First-principles data

compound, symmetry, method, excess of the least direct gap over the band gap by HSE06 with spin-orbit coupling [eV], narrowing of HSE06's band gap by spin-orbit coupling [eV]
chalcopyrite InLiTe₂, I4̄2d, HSE06 with spin-orbit coupling, 0.00, 0.29
NiK₂As₂, Cmcm, HSE06 with spin-orbit coupling, 0.00, 0.00
Cu2HgSiS4, I-42m, HSE06 with spin-orbit coupling, 0.00, 0.03
Sc₄MgTl₂S₈, P2/m, HSE06 with spin-orbit coupling, 0.08, 0.13
CaSrS₂, R3̄m, HSE06 with spin-orbit coupling, 0.71, 0.03
NbLi₄Se₂Cl₃, R3m, HSE06 with spin-orbit coupling, 0.00, 0.10
CdCsAs, P6₃/mmc, HSE06 with spin-orbit coupling, 0.00, 0.11
SnIn₂ZnN₄, P4̄2m, HSE06 with spin-orbit coupling, 0.00, 0.00
CsSb, P3₁21, HSE06 with spin-orbit coupling, 0.13, 0.14
BeCu₂GeSe₄, I4̄2m, HSE06 with spin-orbit coupling, 0.06, 0.08
Mg2Al2Se5, P-3m1, HSE06 with spin-orbit coupling, 0.00, 0.14
PdTe2Cl6, P-1, HSE06 with spin-orbit coupling, 0.61, 0.00